{"compound": "4H-CSi", "space_group": "P63mc, No. 186", "system": "magnesium–vacancy complex (Mg_Si–V_C), 4H polytype, charge 0, Cs symmetry, local vibrational mode: the 3rd highest of 3, mostly of atoms other than the defect's Mg, in a phonon gap", "method": "r²SCAN", "mode KE fraction on one nearby C": 0.39, "fraction of the mode's kinetic energy on a C atom 2.08 Å from the defect's Mg atom (larger fraction of 2 such atoms)": 0.15, "mode KE fraction on one C at 2.08 Å from defect Mg (lower of 2 values)": 0.14, "mode KE fraction on one nearby Si": 0.06, "KE(defect Mg)/KE(mode)": 0.03}